Relaxed structures from a DFT study of these cases:
- the reaction Sr* + F* + HI(g) → SrI* + HF(g) at a top Sr atom (originally bonded to 7 F) on SrF2(111)
- the reaction SrI* + F* → Sr vacancy + SrFI(g) at a top Sr atom (originally bonded to 7 F) on SrF2(111)
- the reaction Sr* + 2 F* → Sr vacancy + SrF2(g) at a top Sr atom (originally bonded to 7 F) on SrF2(111)
- the reaction Sr* + 2 F* + HI(g) → Sr vacancy + SrFI(g) + HF(g) at a top Sr atom (originally bonded to 7 F) on SrF2(111)
- the etch reaction SrF2(s) + HI(g) → SrFI(g) + HF(g) of bulk SrF2 (Fm-3m)
- the reaction Sr* + F* + SiI4(g) → SrI* + SiFI3(g) at a top Sr atom (originally bonded to 7 F) on SrF2(111)
- the reaction Sr* + 2 F* + SiI4(g) → Sr vacancy + SrFI(g) + SiFI3(g) at a top Sr atom (originally bonded to 7 F) on SrF2(111)
- a top Sr atom (originally bonded to 7 F) carrying 1 I (the surface has 1 F fewer) on SrF2(111)

They can include metastable forms and reference structures, such as a clean host or a free molecule. Learned potentials proposed many of the starting structures, and made any amorphous part.

A slab (53 F, 1 I and 27 Sr atoms), relaxed in r2SCAN+rVV10 with the first 18 atoms held:
81
Lattice="12.2258 0 0 6.1129 10.5879 0 0 0 27.5" pbc="T T F"
F 2.039 3.528 6.001
F 6.114 3.528 6.001
F 10.19 3.528 6
F 4.077 7.057 6.001
F 8.152 7.057 6.001
F 12.227 7.057 6.001
F 6.114 10.587 6.001
F 10.19 10.587 6
F 14.265 10.586 6.001
Sr 4.076 2.352 6.808
Sr 8.152 2.352 6.808
Sr 12.227 2.352 6.808
Sr 6.114 5.881 6.809
Sr 10.189 5.881 6.808
Sr 14.265 5.881 6.808
Sr 8.152 9.41 6.808
Sr 12.227 9.41 6.808
Sr 16.302 9.41 6.809
F 4.078 4.704 7.643
F 12.228 4.706 7.643
F 14.265 8.232 7.643
F 2.043 1.174 7.654
F 6.116 1.176 7.66
F 10.185 1.178 7.661
F 8.152 4.702 7.66
F 6.115 8.233 7.654
F 10.188 8.236 7.652
F 4.08 2.348 9.282
F 12.227 2.349 9.285
F 8.151 2.351 9.294
F 6.118 5.88 9.283
F 10.185 5.882 9.282
F 14.265 5.882 9.272
F 8.152 9.411 9.299
F 12.226 9.414 9.282
F 16.306 9.414 9.283
Sr 2.042 1.175 10.137
Sr 6.125 1.18 10.146
Sr 10.184 1.181 10.145
Sr 4.072 4.709 10.11
Sr 8.151 4.695 10.145
Sr 12.23 4.708 10.108
Sr 6.116 8.235 10.137
Sr 10.187 8.235 10.136
Sr 14.263 8.23 10.109
F 4.101 0.013 10.996
F 12.203 0.014 10.994
F 2.042 3.528 10.956
F 6.096 3.539 10.974
F 10.208 3.54 10.974
F 8.152 7.03 10.992
F 4.078 7.056 10.957
F 12.224 7.058 10.956
F 14.264 10.565 10.974
F 2.039 1.169 12.6
F 4.048 4.72 12.581
F 12.258 4.721 12.581
F 6.125 8.239 12.598
F 10.183 8.239 12.598
F 14.264 8.2 12.581
F 6.204 1.227 12.656
F 10.104 1.227 12.655
F 8.151 4.602 12.653
Sr 2.04 3.532 13.437
Sr 4.075 7.056 13.439
Sr 12.228 7.057 13.436
Sr 4.085 0.004 13.47
Sr 12.219 0.005 13.469
Sr 6.017 3.587 13.455
Sr 10.288 3.585 13.455
Sr 8.152 7.05 13.468
Sr 14.265 10.473 13.457
F 4.043 2.36 14.216
F 12.262 2.36 14.215
F 6.091 5.905 14.211
F 10.212 5.906 14.211
F 14.267 5.88 14.243
F 8.154 9.411 14.241
F 12.215 9.379 14.214
F 16.314 9.376 14.211
I 8.155 2.351 15.713

A molecule (1 F, 1 I and 1 Sr atoms), relaxed in r2SCAN+rVV10:
3
pbc="F F F"
Sr 0.173 -0.524 0.391
F -1.475 -1.68 -0.147
I 1.301 2.204 -0.245
